Calculated properties

PBEsol gives Ti2SiGeN4O2 [P1] (+0.5% biaxial strain in the (001) plane) (remark: doubtful) a hole mass (harmonic mean over directions) of 1.749 m_e. rSCAN gives WMoTe4 [P-6m2] (remark: doubtful) a hole mass (harmonic mean over directions) of 0.543 m_e.